With r2SCAN+rVV10, we obtain for the reaction GeH2(g) + H* → GeH3* (insertion in a surface bond) at a surface Si atom that is rebonded to a step on H/Si(001)-(2×1) with rebonded SB-type steps (4.73 nm² cell) (remark: not checked against measurements) an activation barrier (from the adsorbed state) of 0.22 eV, a transition-state energy (relative to the separated reactants) of -0.83 eV and a reverse barrier of 1.44 eV.

Calculations on the reaction Si-O + HCl → Si-Cl + H-O of one molecule with one Si-O bond in porous OSG (SiCOH) with CH3/Si = 2/3 (Si₂₇C₁₈O₄₅H₅₄ cell) (at the bond with the lowest transition state found) with r2SCAN+rVV10 (remark: barely checked against measurements; the glass is a bond-switching model; probably about 0.2 eV too low, to judge by coupled cluster on molecules; a higher saddle may lie on the way) yield an activation barrier (from the molecule's lowest state beside the bond) of 1.27 eV.

With r2SCAN+rVV10, we obtain for the reaction SiH4(g) → SiH3* + H* (dissociative adsorption; SiH3 goes to the Ge rest atom and H to the Ge adatom) at an adatom and the nearest rest atom (bare Ge and bare Ge) on clean Ge(111)-(2×2) adatom reconstruction (1.66 nm² cell) (remark: this method missed its lab check on barriers) an activation barrier (from the adsorbed state) of 0.79 eV, a transition-state energy (relative to the separated reactants) of 0.54 eV, a reverse barrier of 1.44 eV and an overall barrier (largest rise from any state to a later one) of 0.79 eV.

With HSE06-D3(BJ)//r2SCAN+rVV10 with a ωB97M-V cluster correction, we obtain for the etch step (*O)2SiF2 + HF(g) → (*O)SiF3 + *OH (HF breaking the Si-O back bond; once the site has reacted with 1 HF) on SiO₂(101) (α-cristobalite, 4.9 F/nm²) (1.63 nm² cell) (remark: r2SCAN+rVV10 missed its lab check on barriers) an activation barrier (from the adsorbed state) of 1.16 eV, a transition-state energy (relative to the separated reactants) of 1.00 eV, a reverse barrier of 1.17 eV and an overall barrier (largest rise from any state to a later one) of 1.16 eV.

With r2SCAN+rVV10, we obtain for the etch step (*N)2(*NH)SiF + HCl(g) + NH3(g) → (*N)2SiClF···*NH2 + NH3(g) (HCl adding across the Si-N back bond (to *NH), with NH3 as the proton's relay) on β-Si3N4(0001) with 6.0 NH2 and 6.0 NH per nm² (1.50 nm² cell) (remark: this method missed its lab check on barriers; a higher saddle may lie on the way; the saddle covers only a later part of the step) an activation barrier (from the start of the path) of 2.52 eV and a transition-state energy (relative to the separated reactants) of 1.17 eV.

Calculations on the etch step (*Ge)2(*SiF)GeF + HF(g) → (*Ge)2GeF2 + *SiHF (HF breaking the Ge-Si dimer bond) on Si₀.₅Ge₀.₅(100)(2×1) with one F per dimer atom (1.22 nm² cell) with RPBE//r2SCAN+rVV10 (remark: r2SCAN+rVV10 missed its lab check on barriers; one random arrangement of the alloy) yield an activation barrier (from the adsorbed state) of 1.44 eV, a transition-state energy (relative to the separated reactants) of 1.43 eV and a reverse barrier of 1.65 eV.

With r2SCAN+rVV10, we obtain for the reaction [C2H3O2]* + Ru(chd)(CO)3 → [C2H3O2]Ru(chd)(CO)2* + CO (Ru(chd)(CO)3 = tricarbonyl(1,3-cyclohexadiene)ruthenium) at a full inhibitor layer of acetic acid (bound by AcOH → C2H3O2* + ½ H2; 5.6 per nm²) on pristine (100) surface of TiN (1.78 nm² cell) (remark: not checked against measurements; from a constrained structure, not a true saddle; its electronic state is in doubt) an activation barrier (from the adsorbed state) of 4.09 eV.

With ωB97M-V//r2SCAN+rVV10, we obtain for the reaction APTES → Si(OEt)2(C3H8N)* + OEt* (with further changes of bonds; APTES = (3-aminopropyl)triethoxysilane) on a-HfO₂ (6.7 OH/nm²) (1.19 nm² cell) (remark: r2SCAN+rVV10 missed its lab check on barriers; a lower path may exist; one patch of a glass that a learned potential made) an activation barrier (from the adsorbed state) of 0.83 eV and a transition-state energy (relative to the separated reactants) of -1.36 eV.

With optB88-vdW//r2SCAN+rVV10, we obtain for the reaction O-H* + HfCp2Cl2 → O-Hf(C5H5)Cl2* + CpH (HfCp2Cl2 = dichlorobis(cyclopentadienyl)hafnium) on a-Al₂O₃ (7.2 OH/nm²) (1.11 nm² cell) (remark: r2SCAN+rVV10 missed its lab check on barriers; one patch of a glass that a learned potential made; the slab has a lower form) an activation barrier (from the adsorbed state) of 0.82 eV and a transition-state energy (relative to the separated reactants) of -0.67 eV.

With r2SCAN+rVV10, we obtain for the reaction 2 As (top layer) → As2(g) + a dimer vacancy (desorption of a group V dimer) at the two atoms of one dimer (bare As and bare As) on clean Si(001)-2×1, strained by +3.0% in its plane, with its top layer of As (2.51 nm² cell) (remark: not checked against measurements; for the first to leave a perfect terrace; no saddle was found) an activation barrier of 6.16 eV.

With HSE06-D3(BJ)//r2SCAN+rVV10, we obtain for the reaction C2H4(g) → C2H4* (addition to dangling bonds; one C atom bonds to each site) at two neighbouring top atoms (bare C and bare C) on 4H-SiC (0001̄) surface with the remaining sites H-covered (0.98 nm² cell) (remark: r2SCAN+rVV10 missed its lab check on barriers; a spin crossing wasn't calculated; a structure isn't fully relaxed; its electronic state is in doubt) an activation barrier (from the adsorbed state) of 0.02 eV and an overall barrier (largest rise from any state to a later one) of 0.02 eV.

Calculations on the reaction Si-O + H2O → Si-OH + H-O of one molecule with one Si-O bond in SiOₓ glass (x = 1.75, simulated as Si₄₀O₇₀) (at the bond with the lowest transition state found) with rev-vdW-DF2 on r2SCAN+rVV10 geometries (remark: barely checked against measurements; the glass is a bond-switching model; probably about 0.2 eV too low, to judge by coupled cluster on molecules) yield an activation barrier (from the molecule's lowest state beside the bond) of 0.79 eV.

Calculations on the etch step *CuI + *I → CuI2(g) (the Cu is an adatom, and takes I from the terrace) on Cu(100) with 3.9 I/nm² on the terrace (1.01 nm² cell) with r2SCAN+rVV10 (remark: not checked against measurements) yield an activation barrier of 0.02 eV and a reverse barrier (from the adsorbed products) of 0.03 eV.